{"compound": "WCl₅* + SiH₃* → WCl₄* + SiH₃Cl* on tetragonal WSi₂(112) (Si termination)", "method": "rev-vdW-DF2", "remark": "the saddle is mainly another motion than the bond's breaking; a reactant or product has no intact minimum; further bonds break past the saddle", "W–Cl distance in the transition state, breaking bond [Å]": 2.62, "length of the forming Cl-Si bond in the transition state [Å]": 2.92, "imaginary frequency of the transition state (magnitude, rigid slab) [cm^-1]": 84, "q_ads(TS), net Bader charge [e]": -2.36, "zero-point energy correction to the forward activation energy [eV]": 0.00}